Simulation summary

Task: estimate the r2SCAN+rVV10 result for Li2Te·2H2O in Cmmm.
Answer: E_f -1.13 eV atom⁻¹

Q: What does DFT-r2SCAN give for Y4ZrNi25 in Cmmm?
A: The E_f is -0.29 eV atom⁻¹.

Task: estimate the r2SCAN+U result for Na2CoTeO6 in R3.
Answer: E_f -1.45 eV atom⁻¹

Task: estimate the r2SCAN+rVV10 result for MgSi20As24 in C2/m.
Answer: E_f -0.10 eV atom⁻¹

Q: What does r2SCAN+rVV10 give for Sr2BiI in C2/c?
A: The E_f is -1.48 eV atom⁻¹.

Q: What does DFT-r2SCAN give for Ni6Ag3Cd2In13 in P-3m1?
A: The E_f is -0.13 eV atom⁻¹.

Q: What does DFT-r2SCAN give for Ir2CuC in P6_3/mmc (NSP calculation)?
A: The E_f is 0.46 eV atom⁻¹.

Q: What does r2SCAN+D4 give for LiSiO(OH)3 in Pc?
A: The E_f is -1.92 eV atom⁻¹.

Task: estimate the DFT-r2SCAN result for Zr2WC3 in C2/m.
Answer: E_f -0.65 eV atom⁻¹

Task: estimate the r2SCAN+rVV10 result for Ba3CaS4 in Cmmm.
Answer: E_f -2.40 eV atom⁻¹

Q: What does DFT-r2SCAN give for Sc7Hg2B12 in P-3m1?
A: The E_f is -0.80 eV atom⁻¹.

Q: What does r2SCAN+rVV10 give for Cd2BeTe3 in Cmc21?
A: The E_f is -0.48 eV atom⁻¹.